{"formula": "Sr₃EuZr₄O₁₂", "sg": "Pm", "xc": "r2SCAN", "nearest neighbours (Zr–O) [Å]": 2.09, "nearest neighbours (Eu–O) [Å]": 2.50, "nearest neighbours (Sr–O) [Å]": 2.51}